Compound; Case; Method; Remark; Result
gas-phase reaction Si(OMe)3(dmae) → Si(OMe)3 + dmae; dmae: 2-dimethylaminoethoxo; PBE0-D3(BJ); not checked against measurements; "DH_298 (bond dissociation enthalpy) 479.8 kJ mol⁻¹; reaction entropy ΔSr (298 K, 1 bar) 210 J/(mol K)"
gas-phase reaction SiCl(OiPr)3 → Si(OiPr)3 + Cl; -; CCSD(T)//PBE0-D3(BJ); -; DH_298 (bond dissociation enthalpy) 503.9 kJ mol⁻¹